{"formula": "rock-salt CaTe", "sg": "Fm-3m", "xc": "OFR2", "E_form [eV atom⁻¹]": -1.77, "experiment": "formation enthalpy = -263.6 kJ/mol (B1, 298.15 K)"}